Simulation summary

| formula | space group | system | functional | remark | result |
|---|---|---|---|---|---|
| monoclinic ruthenium arsenide RuAs4 | P21/c | - | PET-OMAD-S (machine-learned potential) | - | volume per atom 19 Å³ per atom |
| cubic manganese magnesium indium carbide Mn6MgInC2 | Fm-3m | - | DFT (PBEsol) | - | elastic-constant Debye temperature T_D 539.5 K |
| H2Zn4AsPO10 | P1 | - | DFT-LDA | - | electron effective mass 0.40 m0 |
| tetragonal intermetallic VFe2Co(110) surface | P4/mmm | t_film = 6.1 Å | DFT (PBEsol) | doubtful | mean nearest-neighbor separation 2.389 Å; slab thickness between the outermost nuclei 4.099 Å; closest atom–atom distance 2.357 Å |